Computed values

4H-silicon carbide (P6_3mc, hexagonal), hydrogen-on-carbon substitution, 4H structure, H off-center at the quasicubic C site, 1×10²⁰ defects per cm³ in the +1 charge state, ignoring scattering by free carriers, averaged over crystal directions by r2SCAN + T-matrix and Boltzmann transport (remark: this method missed its lab check on dopants that give free carriers; the defect's scattering is probably a little low) -> relative lowering of the 300 K lattice thermal conductivity 71 %, thermal resistivity increment ΔW (300 K) 5.8 m K/kW